DFT results

Compound  Space group  Functional  Result  experiment
Hf2ZrIrN  Cmcm  r2SCAN  calculated density 13.19 g/cc; energy relative to the most stable decomposition products 9 meV/atom; atomisation energy per atom 7.40 eV/atom; density of states at the Fermi energy 0.43 per eV per atom  -
AlB2-type HfB2  P6/mmm  r2SCAN  calculated density 11.21 g/cc; energy relative to the most stable decomposition products -271 meV/atom; atomisation energy per atom 7.32 eV/atom; density of states at the Fermi energy 0.09 per eV per atom  density = 11.19 g/cm³ (hexagonal, theoretical density), cohesive energy = 494 kcal/mol (derived from formation enthalpy at 298 K)
In$_2$Rh$_3$Hf$_2$  Pn$\bar{3}$m  r2SCAN  calculated density 11.42 g/cc; energy relative to the most stable decomposition products 110 meV/atom; atomisation energy per atom 5.53 eV/atom; density of states at the Fermi energy 0.76 per eV per atom  -
WLuO$_4$  Cmmm  r²SCAN+U  calculated density 9.27 g/cc; energy relative to the most stable decomposition products 40 meV/atom  -
AgZr$_3$N  Cmcm  r2SCAN  calculated density 7.41 g/cc; energy relative to the most stable decomposition products -9 meV/atom; atomisation energy per atom 5.82 eV/atom; density of states at the Fermi energy 0.66 per eV per atom  -
Ba$_{24}$Sc$_{23}$O$_{60}$As  Pm  r2SCAN  calculated density 5.27 g/cc; energy relative to the most stable decomposition products 33 meV/atom; atomisation energy per atom 6.28 eV/atom  -
SnGaTe  R$\bar{3}$m  r²SCAN+rVV10  calculated density 5.44 g/cc; energy relative to the most stable decomposition products 78 meV/atom; atomisation energy per atom 3.20 eV/atom; density of states at the Fermi energy 0.05 per eV per atom  -
Nb$_3$N$_2$  Immm  r²SCAN+rVV10  calculated density 8.29 g/cc; energy relative to the most stable decomposition products 93 meV/atom; atomisation energy per atom 7.12 eV/atom; density of states at the Fermi energy 0.55 per eV per atom  -
CdGaSbS  R3m  r2SCAN  calculated density 5.13 g/cc; energy relative to the most stable decomposition products 14 meV/atom; atomisation energy per atom 2.85 eV/atom  -
Al$_6$CoFe$_5$  P2/m  r2SCAN  calculated density 5.61 g/cc; energy relative to the most stable decomposition products 48 meV/atom; atomisation energy per atom 4.38 eV/atom; density of states at the Fermi energy 0.48 per eV per atom  -
VNb$_4$Si$_3$  I4/mcm  r2SCAN  calculated density 6.87 g/cc; energy relative to the most stable decomposition products 10 meV/atom; atomisation energy per atom 6.26 eV/atom; density of states at the Fermi energy 0.41 per eV per atom  -
Sr4CoIr3O12  P-1  r2SCAN  calculated density 8.04 g/cc; energy relative to the most stable decomposition products 26 meV/atom; atomisation energy per atom 5.25 eV/atom; density of states at the Fermi energy 0.22 per eV per atom  -
Lu$_3$SiC  Cmcm  r2SCAN  calculated density 9.46 g/cc; energy relative to the most stable decomposition products 10 meV/atom; atomisation energy per atom 5.70 eV/atom; density of states at the Fermi energy 0.38 per eV per atom  -
CaGeP$_2$O$_8$  C2/c  r²SCAN+rVV10  calculated density 3.69 g/cc; energy relative to the most stable decomposition products -8 meV/atom; atomisation energy per atom 5.59 eV/atom  -
HgCd2  I4/mmm  r²SCAN+rVV10  calculated density 10.66 g/cc; energy relative to the most stable decomposition products -2 meV/atom; atomisation energy per atom 1.15 eV/atom; density of states at the Fermi energy 0.27 per eV per atom  -
Ho8Cr7O28(NO4)  I222  r²SCAN+U  calculated density 6.03 g/cc; energy relative to the most stable decomposition products 41 meV/atom  -
Bi$_3$NiTh$_5$  P6$_3$/mcm  r2SCAN  calculated density 11.68 g/cc; energy relative to the most stable decomposition products -22 meV/atom; atomisation energy per atom 5.19 eV/atom; density of states at the Fermi energy 0.93 per eV per atom  -
ZnPd$_6$La$_2$  P$\bar{3}$m1  r2SCAN  calculated density 9.57 g/cc; energy relative to the most stable decomposition products 19 meV/atom; atomisation energy per atom 4.57 eV/atom; density of states at the Fermi energy 0.26 per eV per atom  -
SnNaSbTe$_3$  C2/m  r²SCAN+rVV10  calculated density 5.75 g/cc; energy relative to the most stable decomposition products 11 meV/atom; atomisation energy per atom 2.92 eV/atom  -
Nb21S8  I4/m  r²SCAN+rVV10  calculated density 7.73 g/cc; energy relative to the most stable decomposition products 6 meV/atom; atomisation energy per atom 6.45 eV/atom; density of states at the Fermi energy 0.57 per eV per atom  -
KPt3Ga2  P6/mmm  r2SCAN  calculated density 11.51 g/cc; energy relative to the most stable decomposition products -45 meV/atom; atomisation energy per atom 4.56 eV/atom; density of states at the Fermi energy 0.33 per eV per atom  -
NiSn24Ge7Te32  R3m  r²SCAN+rVV10  calculated density 6.27 g/cc; energy relative to the most stable decomposition products 39 meV/atom; atomisation energy per atom 3.27 eV/atom; density of states at the Fermi energy 0.05 per eV per atom  -
GeSi$_2$O$_6$  Ibam  r2SCAN  calculated density 2.86 g/cc; energy relative to the most stable decomposition products 43 meV/atom; atomisation energy per atom 5.94 eV/atom  -
α-stannous telluride  -  r2SCAN  calculated density 6.22 g/cc; energy relative to the most stable decomposition products -39 meV/atom; atomisation energy per atom 3.02 eV/atom  SnTe (Fm-3m): density = 6.445 g/cm³ (single crystal, 300 K), cohesive energy = 568 kJ/mol (heats of formation)